Simulation summary

gas-phase abstraction MoH2(EtCp)2 + CH3 → MoH2(cyclo[C(CHCH3)CHCHCHCH])(EtCp) + CH4
functional: r2SCAN-D4//ωB97X-D3(BJ)
remark: the same calculation in ωB97M-V missed its lab check on activation energies
enthalpy barrier at 298 K with respect to the free reactants on the doublet potential energy surface: 21.6 kJ mol⁻¹

amorphous HfO₂ surface at a coverage of 6.7 OH per nm², surface Hf atom (bonded to 6 O, and to Cl of the adsorbate; 3.1 Å below the adsorbate-free surface's top heavy atom) beside the adsorbed product of the step O-H* + TaCl5 → O-TaCl4* + HCl, adsorbate coverage of 0.84 per nm²
functional: r2SCAN on r2SCAN+rVV10 geometries
remark: one small patch, and a learned potential made the glass; the product may have lower forms
net Bader charge of the hafnium atom in the ground state: 2.65 e
net Bader charge of the core-ionized hafnium atom, core-hole charge included: 2.79 e

pristine AlN(101̄0), surface N atom (bonded to 3 Al, and to C of the adsorbate; 0.1 Å below the adsorbate-free surface's top heavy atom) beside intact adsorbed CoCp(CO)2, adsorbate coverage of 1.08 per nm²
functional: r2SCAN+rVV10
N-Al bond length (min): 1.91 Å
max. N-Al bond distance: 1.94 Å
N–C bond length to the adsorbate: 1.37 Å

cubic indium oxide, (Al_In + N_O) complex, charge 0, spin 1/2, on the In site with 6 O at a mean 2.18 Å, about C1 symmetry, nucleus: In with 1 N at 2.16 Å and 5 O at 2.16 to 2.24 Å, 2.16 Å from the atom with the most spin
functional: r2SCAN on HSE06 geometries
remark: the isotropic part lacks core polarization
isotropic hyperfine coupling constant a_iso for ¹¹⁵In: -207 MHz
¹¹⁵In anisotropic HF coupling A_aniso (A∥ = A_iso + 2A_aniso): -1.74 MHz

diamond cubic silicon, (As_Si + Pt_Si) complex, μ_tot(q = 0) = 1 μB, μ_tot(q = -1) = 2 μB
functional: HISS
remark: the spin is unsure
offset ΔQ of the potential energy curve minima for charge states 0 and -1: 1.56 amu^½ Å
largest atom displacement on changing charge state, 0/-1: 0.09 Å

H₂* → 2 H* on Me-amd-precovered Ru(0001) (3.1 Me-amd nm⁻²), 1.59 nm² cell, Me-amd: N,N'-dimethylacetamidinate
functional: optB88-vdW//rev-vdW-DF2
remark: the same calculation in rev-vdW-DF2 missed its lab check on clean surfaces' barriers; no saddle was found on the path
maximum energy along the proposed path relative to the separately adsorbed products: 0.82 eV
E_max(proposed path) − E(gas-phase reactant): -0.22 eV

clean, dimerized Si₀.₅Ge₀.₅(100) with p(2x2) dimer buckling, C atom (bonded to 2 H, C and S) of intact adsorbed EtSH, adsorbate coverage of 0.82 per nm²
functional: PBEsol ΔSCF on r2SCAN+rVV10 geometries
remark: its lab check passed, but had no case like this; one random arrangement of the alloy; less sure, as electrons probably drifted into a level that the hole pulls down
C 1s core ionization energy (relative to the vacuum level of the surface with no adsorbate, calibrated using one experimental peak): 290.54 eV

antiferrodistortive strontium titanate, Re_Ti, charge +2, spin 1/2, about C1 symmetry, nucleus: O with 1 Re at 1.84 Å, 1 Ti at 2.18 Å and 2 Sr at 2.75 Å, 1.84 Å from the atom with the most spin
functional: PBEsol on HSE06 geometries
remark: some of the distortion may be the host's own
isotropic part of the ¹⁷O hyperfine tensor: 0.78 MHz
A_dip(¹⁷O) (A∥ = A_iso + 2A_dip): -1.18 MHz
¹⁷O nuclear quadrupole coupling e²Qq/h: -0.48 MHz
local spin population from Voronoi analysis: -0.009 electrons

Sn adatom on Zn(0001)
functional: RPBE
remark: the same calculation in r2SCAN+rVV10 missed its lab check on metal adatoms
adsorption energy referenced to the isolated gas-phase atom (negative if bound): -2.005 eV

β-phase Si₃N₄(0001) carrying 6.0 NH₂ and 6.0 NH per nm², subsequently modified by 0.7 added HF per nm², recoil ejection of SiF(NH2) from the surface, single 13.35 eV recoil event, entire SiF(NH₂) fragment knocked perpendicularly away from the surface, initially held by 2 Si–N bonds with its Si atom 1.57 Å lower than the highest atom, lateral cell area 1.50 nm², 0 K
functional: r2SCAN molecular dynamics
remark: may be off, as the trajectory didn't conserve energy well
SiF(NH)(NH₂) exit angle relative to the normal as it clears the surface: 59 deg
lateral center-of-mass kinetic energy of SiF(NH)(NH₂) upon detachment from the surface: 1.13 eV
kinetic energy of the SiF(NH)(NH₂) group about its centre of mass as it comes free: 0.57 eV
instantaneous kinetic energy of the substrate atoms as the SiF(NH)(NH₂) breaks clear: 2.32 eV
maximum slab-atom displacement d_max as the SiF(NH)(NH₂) clears the surface: 2.27 Å

Cl at an interstitial site in amorphous Ga-Zn oxide (Ga:Zn = 5:1 at. ratio), site where it sits as a chloride ion in charge state -1, Cl bonded to Zn at 2.35 Å and Ga at 2.52 Å, E_F at the CBM, relative to ½Cl₂
functional: DD-PBE0
remark: a learned potential made the glass; not checked against measurements; one site in one model; includes a lasting rearrangement of the glass
formation energy in charge state -1: -1.58 eV

CHCHCHCHCH* → CHCHCHCHC* + H* on Al/Ru-terminated RuAl(110)
functional: optB88-vdW//rev-vdW-DF2
remark: the same calculation in rev-vdW-DF2 missed its lab check
activation barrier relative to the adsorbed reactant: 0.08 eV

monoclinic ZrO2 (P21/c), Cl on O's site next to Mg on Zr's site, charge -1, on the O site with 3 Zr at 2.05 to 2.16 Å
functional: DFT (r2SCAN)
net Bader charge of one zirconium atom located 4.2 Å from the centre of the defect: 2.65 e

wurtzite GaN (P63mc), Cd on Ga's site next to interstitial Li, charge +1, spin 1/2, about Cs symmetry, nucleus: Ga with 4 N at 1.94 Å, 1.94 Å from the atom with the most spin, mean of 2 alike
functional: PBEsol on HSE06 geometries
remark: the isotropic part lacks core polarization
A_iso(⁶⁹Ga): -41.9 MHz
⁶⁹Ga anisotropic hyperfine parameter b (A∥ = a + 2b): 2.23 MHz

alpha-AlF₃ (011̄2) slab with one surplus AlF₃ formula unit on the surface, ligand transfer F* + SiI(CH3)3 → I* + SiF(CH3)3, which hands I to the added Al atom (originally bonded to 5 F), surface unit cell of 1.92 nm²
functional: transition-state theory on r2SCAN+rVV10
remark: this method missed its lab check on barriers; a higher saddle may lie on the way; a lower path may exist; the barrier may be largely the molecule's release from another site; the products lie above the transition state
log10 k (k in s⁻¹) at 150 °C, starting from the adsorbed state: -7.8
log10 k (k in s⁻¹) at 250 °C, starting from the adsorbed state: -3.8
log10 k (k in s⁻¹) at 350 °C, starting from the adsorbed state: -1.1

Ge(100)-(2×1), with one H on each dimer atom, band of the C-C stretch of CH3 bonded to C (mixed with the rock of CH3 bonded to C; the higher in wavenumber of 2 such; one mode per cell) at the reacting site after the step Ge-H* + Hf(NEtMe)4 → Ge-Hf(NEtMe)3* + HNEtMe, 1.3 nm² cell
functional: DFT (PBEsol)
remark: the product may have lower forms
mean bond length ⟨r⟩ of the stretching bonds: 1.524 Å

an O vacancy in amorphous In-Ga-Zn oxide (In:Ga:Zn = 2:1:2), 161-atom sample no. 7
functional: HISS
remark: a learned potential made the glass; not checked against measurements
activation energy for long-range migration out of the deepest trap site, charge +2: 1.79 eV

single Bi atom adsorbed at an A-type, square-microfaceted step of Ir(111)
functional: transition-state theory on RPBE with r2SCAN+rVV10's prefactor
remark: the same calculation in r2SCAN+rVV10 missed its lab check on barriers
hop frequency per pathway along the bottom of the step at 25 °C: 910 s⁻¹
hop frequency per pathway along the bottom of the step at 100 °C: 69000 s⁻¹
hop frequency per pathway along the bottom of the step at 250 °C: 9.7e+06 s⁻¹
hop frequency per pathway along the bottom of the step at 400 °C: 1.5e+08 s⁻¹

gaseous Ti(CF3)4, name: tetrakis(trifluoromethyl)titanium
functional: binary-encounter-Bethe (BEB) theory on Hartree-Fock orbitals with an ωB97M-V threshold
remark: not checked against measurements; its ionization threshold is unsure
k_iz (Maxwellian, T_e = 2 eV): 4.6e-17 m³/s
k_iz (Maxwellian, T_e = 3 eV): 6.2e-16 m³/s
k_iz (Maxwellian, T_e = 5 eV): 6.9e-15 m³/s
k_iz (Maxwellian, T_e = 10 eV): 6.2e-14 m³/s

amorphous Ga-Zn-O with Ga:Zn = 2:1, Zn atom (neighbours O at 1.94, 1.98, 2.05, 2.22 and 2.27 Å; nearest metal Ga at 3.12 Å; 3.34 Å from the defect) at an O vacancy with one H 3.6 Å away (charge 0; as H on metal; the missing O was bonded to 2 Ga and 1 Zn; the metals nearest to the vacant site are Ga at 1.6 Å, Ga at 1.8 Å, Zn at 2.1 Å, Ga at 3.2 Å and Ga at 3.3 Å)
functional: DFT (r2SCAN)
remark: not checked against measurements; a learned potential made the glass; the isotropic part lacks core polarization; this form is never the stable one in HSE06
⁶⁷Zn isotropic hyperfine parameter A_iso: 13.4 MHz
⁶⁷Zn hyperfine coupling A_xx (smallest-magnitude principal value): 11.9 MHz
intermediate-magnitude principal value of the ⁶⁷Zn hyperfine tensor: 12.6 MHz
zinc-67 principal hyperfine parameter A of largest magnitude: 15.7 MHz

a-In–Ga–Zn–O with cation ratio In:Ga:Zn = 1:3:2, Ga atom (with a share of the trapped electrons; neighbours O at 1.88, 1.91, 2.03 and 2.16 Å; nearest metal Ga at 2.44 Å; 1.58 Å from the defect) at an O vacancy (charge 0; the missing O was bonded to 1 In and 2 Ga; nearest metals Ga at 1.6 Å, Ga at 1.8 Å, In at 2.5 Å, Ga at 3.0 Å and Zn at 3.2 Å)
functional: HSE06 ΔSCF on r2SCAN geometries
remark: not checked against measurements; a learned potential made the glass
XPS chemical shift ΔE_b of the Ga 2p level relative to its mean in the defect-free film: -0.31 eV

amorphous Ga-Zn-O with Ga:Zn = 1:1, Ga atom (bonded to 4 O; 3.84 Å from the defect) at an O vacancy holding one H (charge +1; as H on metal; the missing O was bonded to 1 Ga and 3 Zn; nearest metals Zn at 2.0 Å, Zn at 2.0 Å, Ga at 2.1 Å, Zn at 2.1 Å and Ga at 3.2 Å)
functional: DFT (r2SCAN)
remark: not checked against measurements; a learned potential made the glass; without the cell's charged background, about 0.2 eV higher per unit of positive charge; with the core hole its sign may differ
Ga 1s binding energy shift in the initial-state approximation, relative to the Ga mean in the pristine film: 0.13 eV
initial-state Ga 1s core-level shift (CLS) from the same atom's binding energy in the pristine structure: -0.06 eV

O at the Rh(111)/TaN(0001) coincidence interface with N-terminated WC-type TaN, Rh replaced by a solute atom 1.2 Å from the interface, coverage one solute per 1.00 nm², 16 and 13 surface cells matched, relative rotation 13.9°, TaN strained 1.5% and 1.5%
functional: DFT (r2SCAN)
remark: not checked against measurements; an idealized interface, with no sites tried inside the TaN; the solute relaxes over 1 Å off that site
segregation energy from interstitial solution in bulk rhodium (negative when the solute is bound): -0.54 eV

amorphous In-Ga-O with In:Ga = 1:1, O atom (bonded to 2 In and 1 Ga; 3.75 Å from the defect) at interstitial H (charge +1; as a hydroxyl; nearest metals In at 2.7 Å, In at 2.7 Å, In at 2.8 Å, Ga at 3.0 Å and Ga at 3.4 Å)
functional: DFT (r2SCAN)
remark: not checked against measurements; a learned potential made the glass; without the cell's charged background, about 0.2 eV higher per unit of positive charge; with the core hole its sign may differ
O 1s binding energy shift in the initial-state approximation, relative to the O mean in the pristine film: 0.52 eV
initial-state O 1s core-level shift (CLS) from the same atom's binding energy in the pristine structure: 0.12 eV

cubic cobalt (Co) (Fm3̄m), free-standing [111] NW (diameter 0.47 nm), 10 atoms in one repeat length
functional: RPBE on rescaled PBEsol geometries
remark: this method missed its lab check on elements' work functions; partly reconstructed from the ideal cut
Φ: 4.00 eV

neutral Al–Sb bond hydrolysis in Al(OH)₂(H₂O)–SbH₂ (AlSb cluster model) in water, hydrolysis in pure H₂O, 3 explicit waters in addition to the reactants
functional: PBE0-D3(BJ)/SMD//B3LYP-D4
remark: this method missed its lab check; includes the metal's uptake of water; the metal may hold too few waters
Int free energy relative to the separate reactants at 25 °C (bond broken, no new non-water group on the metal): 5.0 kJ mol⁻¹
Gibbs free energy of the second transition state (H transfer) relative to the separated reactants at 25 °C: 1.1 kJ mol⁻¹

reaction 2 MoOCl4(g) + 4 H2(g) + 4/3 NH3(g) → Mo2N(s) + 1/6 N2(g) + 8 HCl(g) + 2 H2O(g)
functional: rev-vdW-DF2
remark: this method missed its lab check, putting depositions too far uphill
reaction energy (electronic): 1.58 eV
thermodynamic driving force as ΔG of reaction at 200 °C, each gas at 1 bar: -0.48 eV
thermodynamic driving force as ΔG of reaction at 300 °C, each gas at 1 bar: -0.91 eV
thermodynamic driving force as ΔG of reaction at 400 °C, each gas at 1 bar: -1.32 eV

amorphous In-Ga-Zn oxide (In:Ga:Zn = 2:1:1), O atom (bonded to 3 In; to 4 In without the defect; 3.29 Å from the defect) at interstitial H (charge +1; as a hydroxyl; nearest metals Zn at 2.6 Å, In at 2.7 Å, In at 3.0 Å, In at 3.0 Å and In at 3.0 Å)
functional: DFT (r2SCAN)
remark: such values missed their lab check; a learned potential made the glass; includes a lasting rearrangement of the glass
nuclear quadrupole coupling constant C_Q of ¹⁷O: 5.35 MHz
electric-field-gradient (EFG) asymmetry η: 0.50

W (Pm-3n), S trapped at a vacancy, the lowest of the inequivalent W sites, S next to 8 W, including the vacancy's formation, S taken from S2 gas
functional: RPBE on rescaled r2SCAN geometries
remark: not checked against measurements
solution energy E_sol excluding zero-point energy: 1.67 eV
solution energy E_sol with r²SCAN ZPE: 1.70 eV

gas-phase reaction PtF4 → PtF3 + F
functional: CCSD(T)//PBE0-D3(BJ)
remark: not checked against measurements; spin-orbit coupling is treated only roughly; the program warned about an electronic state
BDE at 298 K: 269.8 kJ mol⁻¹

gas-phase oxygen transfer Cu(acac) + N2O → CuO(acac) + N2, acac: acetylacetonate
functional: transition-state theory with Eckart tunneling on r2SCAN-D4//ωB97X-D3(BJ)
remark: the same calculation in ωB97M-V missed its lab check on rates; needs a change of spin, so may be far slower; a path in another spin may be far faster; a far lower saddle may exist
log₁₀ k_∞ at 100 °C (triplet PES, k_∞ in cm³ molec⁻¹ s⁻¹): -22.9
log₁₀ k_∞ at 200 °C (triplet PES, k_∞ in cm³ molec⁻¹ s⁻¹): -20.9
log₁₀ k_∞ at 300 °C (triplet PES, k_∞ in cm³ molec⁻¹ s⁻¹): -19.5
log₁₀ k_∞ at 400 °C (triplet PES, k_∞ in cm³ molec⁻¹ s⁻¹): -18.6

F_i defect in amorphous In-Ga-Zn oxide, cation ratio In:Ga:Zn = 3:1:1, site where it relaxes to a fluoride ion in the -1 charge state, d(F–In) = 2.17, 2.29, 2.35 Å, E_F = E_C, μ_F = ½E(F₂)
functional: HISS
remark: a learned potential made the glass; not checked against measurements; one site in one model
formation energy in charge state -1: -3.92 eV